DFT results

Ti8CoNi3 in P4/mmm, #123 / r2SCAN / volume per atom: 14.4 Å^3/atom